Simulation summary

* FeMnLaGe₂ (100) surface (space group I4̄m2), 4.1 Å thick: MACE-MPA-0 (machine-learned potential) surface energy 1.29 J/m²
* Cd₂Pb₃Te₅ (100) surface (space group C2/m), 19.2 Å thick: DFT-PBEsol surface energy 0.37 J/m²
* Co₂YGe₂ (100) surface (space group I4/mmm), 3.9 Å thick: PET-OMat-S (machine-learned potential) surface energy 1.48 J/m²
* ordered Mg₀.₅Zn₀.₅O (101̄0) surface (space group R3̄m), 5.3 Å thick: MACE-MPA-0 (machine-learned potential) surface energy 1.47 J/m²
* LaBa₂SbO₆ (010) surface (space group C2/m), 6.1 Å thick: DFT-PBEsol surface energy 1.14 J/m²
* RhCu2 (space group I4/mmm), (001) surface, 16.4 Å film: PET-MAD-S 1.6 (machine-learned potential) surface energy 1.82 J/m²
* ordered AlAs₀.₅Sb₀.₅ (100) surface (space group P4̄m2), 14.8 Å thick: revTPSS (remark: doubtful: it includes the strain energy of another functional's geometry) surface energy 0.62 J/m²
* epsilon-Sn₂Au (100) surface, 10.6 Å thick: PET-OMAD-S (machine-learned potential) surface energy 0.61 J/m²